First-principles data

ordered Ge0.25Si0.75O2 (Cmmm), +0.8% biaxial strain in the (001) plane
functional: PET-OMAD-S+D3(BJ) (machine-learned potential)
energy relative to the unstrained cell: 1.564 meV/atom
mean in-plane stress, positive in tension: 3.763 GPa